DFT-PBEsol predicts that TaHf2MoCo2 (Fmm2) has a density of states within about 0.2 eV of the Fermi energy of 0.904 states/eV per atom, a polycrystalline shear modulus in the Voigt-Reuss-Hill approximation of 57.90 GPa, a Hill Young's modulus E_H of 158.4 GPa, an unscreened plasma energy averaged over polarisation directions of 2.768 eV, an orientation-averaged ρλ product of 16.11 10⁻¹⁶ Ω m² and a Voigt-Reuss-Hill Poisson ratio ν_VRH of 0.368.
DFT-HSE06 predicts that yttrium nitride (Y4N3) (Pm-3m) has a calculated E_gap of 0.00 eV.
DFT-r2SCAN gives cadmium zinc sulfide (CdZnS2) (Pmc21) (remark: without LO-TO splitting) a highest Γ-point phonon frequency of 324 cm^-1.
PET-OMAD-S (machine-learned potential) gives In2GaAl2P5 (I-4m2) a polycrystalline shear modulus in the Voigt-Reuss-Hill approximation of 35.59 GPa, a Hill Young's modulus E_H of 92.07 GPa, an elastic constant C11 of 130.4 GPa, an elastic constant C12 of 34.66 GPa, an elastic constant C13 of 58.05 GPa and an elastic constant C33 of 106.2 GPa.
PET-OMat-S+D3(BJ) (machine-learned potential) predicts that Cu2BeBr2Cl2 (Fmm2) has a polycrystalline shear modulus in the Voigt-Reuss-Hill approximation of 12.49 GPa, a Hill Young's modulus E_H of 33.39 GPa, a frequency of the highest optical mode at Γ in the computed cell of 544.8 cm^-1, a ΔH_mix relative to BeCu2Cl4 (I-42m) and BeCu2Br4 (I-42m) of 1.118 meV/atom, a Voigt-Reuss-Hill Poisson ratio ν_VRH of 0.337 and a v_L (polycrystal) of 3.502 km s⁻¹.
LAK predicts that Zr3TiBi2P2 (P3m1) (remark: doubtful: it includes the strain energy of another functional's geometry) has a formation energy from the elements of -0.88 eV per atom.
DFT-r2SCAN gives intermetallic CaMgZn (I4mm) a density of 2.997 g/cm^3, an average nearest-neighbor distance of 2.953 angstrom, a lattice constant a of 3.514 angstrom, a c of 11.64 angstrom and a mean distance between the zinc site and the 12 closest atoms of 3.174 angstrom.
DFT-r2SCAN gives RbMg4PAs2 (P4/mmm) a volume of 25.4 Å³ per atom.